At the r²SCAN+D3(BJ) level, Ga5Al3Se7S (P3m1) (external pressure of 1 GPa) shows a V/N of 23.5 Å3/atom.